First-principles data

- T-phase (P42/nmc) Hf0.5Zr0.5O2 (101) film with 6 layers of metal ions and vacuum on both sides, indexed on a 3.6 × 3.6 × 5.2 Å cell, Hf and Zr in alternate planes, 1×2 cell, bare, doped with 2 Y for Hf and 1 O vacancy per 90 Å² cell, dopants in the second cation layer at the face with the lower vacuum level before doping: r²SCAN+rVV10 (remark: not checked against measurements) average effective coordination number (ECN) of yttrium atoms 7.7, average nearest-neighbor bond length of Y 2.332 angstrom, ⟨q_Bader⟩ of Y 2.26 e, shortest interatomic distance d(Y–Y) 7.16 angstrom, minimum distance r_min from Y to the O vacancy site 3.99 angstrom, bond-vector change averaged over bonds far from the dopants 0.03 angstrom
- a free-standing (111) film of 6 cation layers cut from monoclinic (P21/c) ZrO2, bare, doped with 2 Y for Zr and 1 O vacancy per 49 Å² cell, dopants in the middle layers: r²SCAN+rVV10 (remark: not checked against measurements) average effective coordination number (ECN) of yttrium atoms 6.3, average nearest-neighbor bond length of Y 2.268 angstrom, ⟨q_Bader⟩ of Y 2.24 e, shortest interatomic distance d(Y–Y) 3.57 angstrom, minimum distance r_min from Y to the O vacancy site 2.01 angstrom, bond-vector change averaged over bonds far from the dopants 0.06 angstrom